Calculated properties

Formula  System  Method  Remark  Result
SnSe(010) (Cmcm)/cubic Dy2O3(110) interface  -  r²SCAN+rVV10 with HSE06 band edges  4f levels left out  valence offset (film less substrate) 3.13 eV; conduction offset (film less substrate) -1.87 eV
Re(0001) coating on B-terminated Mo2B(001) (CuAl2 type)  -  r²SCAN+rVV10  -  work of separation 5.30 J/m²; work of adhesion (at most twice the metal's surface energy) 5.30 J/m²; contact angle 49 degrees; spacing 1.52 Å
orthorhombic TlI(111)/SiO2(100) (P4_12_12) interface  -  r²SCAN+rVV10 with HSE06 band edges  -  valence offset (film less substrate) 3.30 eV
α-Pt2Si(112) deposited on hexagonal ZnO(11-20)  -  r²SCAN+rVV10 with HSE06 band edges  this method failed a lab check: a barrier's change between two metals on one substrate  electron barrier 0.35 eV; hole barrier 2.17 eV
orthorhombic Sb2Se3(100)/orthorhombic CaB2O4(001) junction  -  r²SCAN+rVV10  -  work of separation 0.23 J/m²; shortest distance across 2.79 Å; interface dipole 0.15 eV
bcc Mo(100)/tetragonal ZrSiS(001) junction  -  r²SCAN+rVV10  -  work of separation 2.41 J/m²; shortest distance across 2.34 Å; contact potential -0.91 eV
tetragonal LaOF(100)/β-SiB3(110) junction  -  r²SCAN+rVV10  -  work of separation 1.63 J/m²; shortest distance across 1.39 Å; interface dipole -2.00 eV
Ta(110)–ML SnS interface  -  r²SCAN+rVV10 with HSE06 band edges  the sheet didn't stay whole; this method failed a lab check: a barrier's change between two contacts, against spectra  electron barrier 1.095 eV; hole barrier 1.042 eV
orthorhombic ScSi(010)/trigonal ThCu2P2(10-11) junction  -  r²SCAN+rVV10  -  shortest distance across 2.38 Å; interface dipole -1.05 eV
SrGe on β-Ga2O3(100)  -  r²SCAN with HSE06 band edges  this method failed its lab check  electron barrier -0.10 eV; hole barrier 4.28 eV
Pa-3 PtP2(110) on P31c Si3N4(10-10)  -  r²SCAN+rVV10  -  work of separation 1.95 J/m²; shortest distance across 1.68 Å; interface dipole 0.46 eV
Pm-3m ScAl3(111) on R-3m Bi2Se3(0001)  -  r²SCAN+rVV10 with HSE06 band edges  this method failed a lab check: a barrier's change between two metals on one substrate  hole barrier 0.96 eV
amorphous TaYO4 on monolayer WSe2  -  r2SCAN  a learned potential made the glass; this method failed its lab check  insulator density 6.546 g/cm³; insulator's optical permittivity 3.909
Nb6C5 on c-BN(001)  -  r2SCAN  -  interface energy 4.85 J/m²
substitutional B on the Si site at the Mo(110)/4H-SiC(0001) interface  1.22×10¹⁴ cm⁻²  r2SCAN  a lone dopant may differ; an idealized interface; this method failed its lab check on Si and Ge  energy relative to the main interface site (in place of Si, in the interior of 4H-SiC) 1.28 eV; energy relative to the main interface site (in place of Si, in the fifth atomic layer of 4H-SiC) 0.94 eV; energy relative to the main interface site (in place of Si, in the third atomic layer of 4H-SiC) 0.31 eV; energy relative to the main interface site (in place of Si, in the first atomic layer of 4H-SiC) 0.00 eV
Fm-3m Co2MnGe(110) on Pm-3m PaIr3(110)  -  r²SCAN+rVV10  -  work of separation 4.62 J/m²; shortest distance across 2.51 Å; contact potential 0.18 eV
hexagonal CdS(11-20)/marcasite-type OsSb2(010) interface  -  r²SCAN+rVV10 with HSE06 band edges  -  valence offset (film less substrate) -1.14 eV; conduction offset (film less substrate) 0.17 eV
P-421m BaSe3(001) on Pnna GeAsSe(001)  -  r²SCAN+rVV10  -  work of separation 0.20 J/m²; shortest distance across 3.38 Å; interface dipole -0.05 eV
orthorhombic Hf3AlN(001)/cubic CdSe(110) junction  -  r²SCAN+rVV10  this method failed a lab check: work of separation  work of separation 1.83 J/m²
Fddd TiGe2(111) on P21/c BaO2H2(10-1)  -  r²SCAN+rVV10  this method failed a lab check: work of separation  work of separation 0.53 J/m²
α-BiTaO4(010)/perovskite YScO3(110) junction  -  r²SCAN+rVV10  -  work of separation 1.31 J/m²; shortest distance across 2.19 Å; interface dipole 0.17 eV
tetragonal MnGa(001) deposited on tetragonal ThOS(001)  -  r²SCAN+rVV10 with HSE06 band edges  this method failed a lab check: a barrier's change between two metals on one substrate  electron barrier -0.30 eV; hole barrier 2.14 eV
hexagonal BeO(11-20)/cubic BP(110) junction  -  r²SCAN+rVV10  -  work of separation 0.06 J/m²; shortest distance across 1.54 Å; interface dipole -1.49 eV
rhombohedral Al2O3(0001)/rhombohedral IrF3(0001) interface  -  r²SCAN+rVV10 with HSE06 band edges  -  valence offset (film less substrate) -1.06 eV; conduction offset (film less substrate) 3.91 eV